Calculations on Cd₂S₃SeZn₂ [R3m, #160] with PET-OMat-S+D3(BJ) (machine-learned potential) (remark: without LO-TO splitting) yield a top zone-centre optical mode of 327 cm⁻¹.
Calculations on Ag₂Ga₂Sr [I4/mmm, #139] with PET-MAD-S 1.6 (machine-learned potential) (remark: doubtful: it relaxed to a cell whose proportions differ from the given one's by over 8%; without LO-TO splitting) yield a top zone-centre optical mode of 198 cm⁻¹.